{"formula": "Si: silicon with 3 O added, structure e5c5d4", "xc": "r²SCAN", "relative energy (starting structure = 0) [eV]": -0.49}